First-principles data

(Mg, Ti) co-doped layered hexagonal Al$_{0.67}$Sc$_{0.33}$N with 4.17% Mg and 4.17% Ti on the cation sites, layers held flat, stress-free, one quasi-random Al28Sc16Ti2Mg2N48 cell by r²SCAN+rVV10 -> effective coordination number of Mg 4.7, mean bond length of Mg 2.115 Å, effective coordination number of N 4.6, mean bond length of N 2.022 Å
Pbca ZrO$_{2}$ doped with 3.12% Mg on the cation sublattice, with 1.56% charge-compensating plus 1.56% uncompensated vacancies on the O sublattice, stress-free, one quasi-random Zr31MgO62 cell by r²SCAN+rVV10 -> effective coordination number of Mg 5.9, mean bond length of Mg 2.129 Å, effective coordination number of Zr 6.6, mean bond length of Zr 2.144 Å, effective coordination number of O 3.4, mean bond length of O 2.143 Å